At the r2SCAN+rVV10 level, ordered NaI0.6Br0.4 in Immm shows a V/N of 30 Å^3/atom.